DFT results

| Crystal | Symmetry | System | Method | Remark | Result | measured |
|---|---|---|---|---|---|---|
| TaNbC2 | R-3m | (11-20) surface, 6.3 Å film | DFT-PBEsol | doubtful: it includes the strain energy of another functional's geometry | surface energy 3.6 J/m² | - |
| HfPdSi | Pnma | Sn substituting for Si, 1 in 8 | DFT-PBEsol | - | calculated gap between filled and empty levels 0.000 eV | - |
| Li₃CrO₄ | Pmn2₁ | F dopant on an O site (F_{O}) (site 2 of 3), 12.5% F | DFT (LDA) | - | net spin moment of the cell 3 μB; largest spin moment on one atom 1.351 μB | - |
| HgZnS₂ | P6₃mc | Au dopant on a Hg site (Au_{Hg}), 1 in 8 | AM05 | doubtful: the moment doesn't fit the electron count, so bands are partly filled on this k-mesh | net spin moment of the cell 0.555 μB; largest spin moment on one atom 0.112 μB | - |
| Al₅PAs₄ | Cm | (010) surface, 8.0 Å film | DFT-PBEsol | - | ionization energy 5.5 eV | - |
| Mg₂MnB₆ | C2/m | neutral H at an interstitial site (Hᵢ), 27-atom cell, from the pure elements | MACE-MPA-0 (machine-learned potential) | - | formation energy 1.0 eV | - |
| Cs₂S₃ | Cmc2₁ | (100) surface, 15.1 Å film | DFT-PBEsol | - | ionization energy 4.3 eV | - |
| fcc Hf | - | neutral lattice vacancy (Vac_{Hf}), 27-atom cell | DFT-PBEsol | - | density of states within about 0.4 eV of the Fermi level 1.330 states/eV per atom | - |
| Si2CGe | R3m | neutral Ge-on-Si antisite (4-fold site), 28-atom cell | DFT (LDA) | - | density of states within about 0.4 eV of the Fermi level 0.260 states/eV per atom | - |
| clausthalite (PbSe) | - | (001) surface, 9.3 Å film | optB88-vdW | - | calculated smallest direct gap 0.879 eV | bulk PbSe (rocksalt, Fm-3m): smallest direct gap 0.29 eV (300 K) |
| RuPd4AlI2 | I4/mmm | neutral I vacancy, 32-atom cell | PBE+D3(BJ) | - | mean outward shift of the defect site's first shell of neighbours -0.030 Å; largest shift of a host atom 0.043 Å | - |
| SrCaBr4 | R-3m | (11-20) surface, 5.2 Å film | DFT-PBE | - | mean distance to the nearest neighbour 2.926 Å; distance between the film's outermost nuclei 3.034 Å; shortest distance between two atoms 2.862 Å | - |
| Cd₂HgF₆ | Immm | - | DFT-PBEsol | - | calculated smallest direct gap 1.799 eV | - |
| LaBiO₂I₂ | - | As dopant on a Bi site (As_{Bi}) in a sheet, 1 in 4 | DFT-PBE | - | substitution energy 0.8 eV | - |
| ZnAl₆SiN₈ | Pm | - | DFT (LDA) | - | calculated widest gap near the Fermi level 3.455 eV; calculated gap between filled and empty levels 3.455 eV | - |
| SiGeN₂O | P2₁ | - | SevenNet-l3i5 (machine-learned potential) | - | volume 13 Å³ per atom | - |